Calculated properties

| crystal | case | theory | remark | Ga 2p core-level binding energy shift relative to the Ga average in the defect-free film [eV] |
|---|---|---|---|---|
| amorphous InGaZnO4 | Ga atom (with a share of the trapped electrons; neighbours O at 1.87, 1.92 and 1.96 Å; nearest metal Zn at 2.35 Å; 2.56 Å from the defect) at interstitial H (charge -1; as a hydroxyl; nearest metals Zn at 2.3 Å, Zn at 2.5 Å, Ga at 2.6 Å, Zn at 2.6 Å and Ga at 2.7 Å) | r2SCAN ΔSCF | not checked against measurements; a learned potential made the glass; metals trap two of the electrons, and in HSE06 such forms are almost never as stable as charge +1; without the cell's charged background, about 0.2 eV higher per unit of positive charge | -0.58 |
| Ga2O3 (amorphous) | Ga atom (with a share of the trapped electrons; neighbours O at 1.86, 1.92 and 1.94 Å; nearest metal Ga at 2.41 Å; 2.48 Å from the defect) at interstitial H (charge -1; as a hydroxyl; nearest metals Ga at 2.5 Å, Ga at 2.6 Å, Ga at 2.6 Å, Ga at 2.7 Å and Ga at 3.0 Å) | LAK ΔSCF on r2SCAN geometries | not checked against measurements; a learned potential made the glass; metals trap two of the electrons, and in HSE06 such forms are almost never as stable as charge +1; without the cell's charged background, about 0.2 eV higher per unit of positive charge | -0.50 |